{"formula": "wurtzite InN", "sg": "P63mc", "case": "Ba on In's site", "xc": "DFT-HSE06", "remark": "this charge state isn't settled", "distance between Ba and its nearest neighbor N in the +1 charge state [Å]": 2.48, "displacement of Ba from the lattice site in charge state +1 [Å]": 0.22}